First-principles data

Ba2CoAgC in P4/mmm was studied in BLYP (remark: without LO-TO splitting), where its highest zone-center phonon frequency equals 575 cm⁻¹.
SrPtTeO6 in P312 (ε_biax = -4.5% in the (0001) plane) was studied in DFT-r2SCAN (remark: without LO-TO splitting), where its highest zone-center phonon frequency equals 698 cm⁻¹.
Hf2GaN in P63/mmc (+1.5% uniaxial strain along [1-100], other dimensions held) was studied in DFT-PBEsol (remark: without LO-TO splitting), where its highest zone-center phonon frequency equals 546 cm⁻¹.
Within DFT-r2SCAN, La2AlTe in Cmcm (with the lattice vectors of La2InTe) (remark: without LO-TO splitting) is found to have a highest zone-center phonon frequency of 246 cm⁻¹.
manganese diantimonide in Pnnm was studied in DFT-PBEsol (remark: without LO-TO splitting), where its highest zone-center phonon frequency equals 303 cm⁻¹.
ordered Mg0.75Cd0.25Te in P-43m was studied in DFT-PBEsol (remark: without LO-TO splitting), where its highest zone-center phonon frequency equals 267 cm⁻¹.
Within DFT-PBEsol, Cd3In2GaP3Se3 in Cm (P = 1 GPa) (remark: without LO-TO splitting) is found to have a highest zone-center phonon frequency of 352 cm⁻¹.
NaCaAt3 in P63/mmc was studied in DFT-r2SCAN (remark: without LO-TO splitting), where its highest zone-center phonon frequency equals 228 cm⁻¹.
RbTlCuAuI4 in C2 (-1% uniaxial strain along [100]) was studied in PET-OMat-S (machine-learned potential) (remark: without LO-TO splitting), where its highest zone-center phonon frequency equals 241 cm⁻¹.
Within DFT-HSE06, ZnAg3 in Pm-3m (remark: without LO-TO splitting) is found to have a highest zone-center phonon frequency of 161 cm⁻¹.
Rb2TlPO4 in Imm2 was studied in MACE-MPA-0 (machine-learned potential) (remark: without LO-TO splitting), where its highest zone-center phonon frequency equals 948 cm⁻¹.
Within DFT-r2SCAN, Ca2MgNBi in P4/mmm (remark: without LO-TO splitting) is found to have a highest zone-center phonon frequency of 415 cm⁻¹.
InHf2Ti in P4/mmm was studied in DFT-PBEsol (remark: without LO-TO splitting), where its highest zone-center phonon frequency equals 248 cm⁻¹.
TaNbMo6 in P4/mmm was studied in DFT-r2SCAN (remark: without LO-TO splitting), where its highest zone-center phonon frequency equals 260 cm⁻¹.
ordered InP0.4Sb0.6 in R3m was studied in DFT-r2SCAN (remark: without LO-TO splitting), where its highest zone-center phonon frequency equals 306 cm⁻¹.
Within DFT-r2SCAN, Ti4Ni4In2BiSb in I-4 (ε_biax = -1.5% in the (001) plane) (remark: without LO-TO splitting) is found to have a highest zone-center phonon frequency of 277 cm⁻¹.
MgZnO2 in C2/c was studied in SevenNet-l3i5 (machine-learned potential) (remark: without LO-TO splitting), where its highest zone-center phonon frequency equals 661 cm⁻¹.
Hf2MnAu in P4/mmm was studied in PET-OMat-S (machine-learned potential) (remark: without LO-TO splitting), where its highest zone-center phonon frequency equals 210 cm⁻¹.
Within DFT (LDA), CH2N4 in P1 (remark: without LO-TO splitting) is found to have a highest zone-center phonon frequency of 3175 cm⁻¹.
Within DFT-PBEsol, AgCuCdSnSeS3 in P1 (remark: without LO-TO splitting) is found to have a highest zone-center phonon frequency of 310 cm⁻¹.
Within SevenNet-l3i5+D3(BJ) (machine-learned potential), Ge4SF6 in R3 (P = 1.5 GPa) (remark: without LO-TO splitting) is found to have a highest zone-center phonon frequency of 413 cm⁻¹.
Sr2AgZn in Fm-3m was studied in DFT (LDA) (remark: without LO-TO splitting), where its highest zone-center phonon frequency equals 130 cm⁻¹.
Within GAM, AgNiP in P-6m2 (remark: doubtful: it relaxed to a cell whose proportions differ from the given one's by over 8%; without LO-TO splitting) is found to have a highest zone-center phonon frequency of 391 cm⁻¹.
Mg2CdHgSe4 in Pm (+1% biaxial strain in the (100) plane) was studied in DFT-PBEsol (remark: without LO-TO splitting), where its highest zone-center phonon frequency equals 288 cm⁻¹.
ordered Sr0.25Ca0.75S in P4/mmm (uniaxial [110] strain of +1.5%) was studied in BEEF-vdW (remark: without LO-TO splitting), where its highest zone-center phonon frequency equals 283 cm⁻¹.
NbMoAgAl5 in Pmm2 was studied in DFT-PBEsol (remark: without LO-TO splitting), where its highest zone-center phonon frequency equals 375 cm⁻¹.
Within rVV10, V2TiReS8 in Pmm2 (remark: without LO-TO splitting) is found to have a highest zone-center phonon frequency of 428 cm⁻¹.
VIrGe in F-43m was studied in DFT-HSE06 (remark: without LO-TO splitting), where its highest zone-center phonon frequency equals 242 cm⁻¹.
Within DFT-PBEsol, thallium arsenic selenide in R3m (P = 0.5 GPa) (remark: without LO-TO splitting) is found to have a highest zone-center phonon frequency of 233 cm⁻¹.
Within DFT-PBEsol, lead hafnate in R3m (remark: without LO-TO splitting) is found to have a highest zone-center phonon frequency of 571 cm⁻¹.
Ag2CO3 in P21/m (+0.75% shear strain between [001] and [010]) was studied in HISS (remark: without LO-TO splitting), where its highest zone-center phonon frequency equals 1617 cm⁻¹.
Within DFT-r2SCAN, Al4Pb in I4/m (remark: without LO-TO splitting) is found to have a highest zone-center phonon frequency of 272 cm⁻¹.